According to r2SCAN+U, AlCrO$_{4}$ (Cmmm) has a formation energy of -2.35 eV/atom.